- (0 1 0)-oriented orthorhombic TiV3 surface (space group Cmcm, orthorhombic), film thickness 8.6 Å: DFT-r2SCAN density of states within about 0.2 eV of the Fermi level 1.436 states/eV per atom
- rhombohedral NiAg2Cu5 (space group R3m, rhombohedral): DFT (LDA) (remark: doubtful: it includes the strain energy of another functional's geometry) formation energy 0.14 eV per atom
- Th2NSbO, film, in (100) orientation,, thickness: approx. 10 Å: HISS calculated band gap 0.00 eV
- triclinic In2SiS3 (space group P-1, triclinic), neutral antisite sulfur on the indium sublattice (1-fold site), 36-site supercell, all Δμ = 0 relative to the elemental phases: optB86b-vdW (remark: doubtful: it includes the strain energy of another functional's geometry) formation energy 1.41 eV
- tetragonal IrCo2Ni2Al5 (space group P4mm, tetragonal): PBEsol+DMFT largest lasting moment of a d shell in the paramagnet 0.338 μB, largest instantaneous moment of a d shell 1.337 μB, mass enhancement of the quasiparticles 1.457
- tetragonal VWCr2 (space group P4/mmm, tetragonal), hafnium on the tungsten site, substitution level 1/8: DFT-r2SCAN substitution energy 1.03 eV
- ZnV2O6 (space group Amm2), neutral O vacancy (2-fold site), 36-atom cell: DFT-r2SCAN net spin moment of the cell 2 μB, largest spin moment on one atom 0.742 μB
- gamma′-TaCo3, copper on the tantalum site, substitution level 1/8: DFT-r2SCAN substitution energy 1.01 eV
- monoclinic Au3Ag2Zn2 (space group C2/m, monoclinic): optB88-vdW (remark: doubtful: it includes the strain energy of another functional's geometry) formation energy -0.11 eV per atom
- Hg2GeTe4 (space group Fmm2): DFT-r2SCAN electron effective mass 0.09 electron masses
- Tl2PdFBr3 (space group Amm2), S substituting for Br (site 1 of 2), 1 in 12: DFT-HSE06 net spin moment of the cell 1 μB
- trigonal KAg3CdC6N6 (space group P312, trigonal), neutral carbon vacancy, supercell of 34 atoms: PBEsol+SOC net spin moment of the cell 2.027 μB, largest spin moment on one atom 1.194 μB, largest orbital moment on one atom, in size 0.008 μB